formula, space group, case, functional, c-axis lattice thermal conductivity at 300 K from the Boltzmann transport equation with HSE06 [W/(m·K)]
Na5TaO5, C2/c, temperature: 300, DFT-HSE06, 2.69
tetragonal Ag₂GaAlTe₄ (silver gallium aluminum telluride), I4̄, temperature: 300, DFT-HSE06, 1.95
Zn3In2Te6, C2, temperature: 300, DFT-HSE06, 3.92
rhombohedral Mg₃WO₆ (magnesium tungsten oxide), R3̄, temperature: 300, DFT-HSE06, 2.81
tetragonal BCu₂GaS₄, I4̄, temperature: 300, DFT-HSE06, 6.15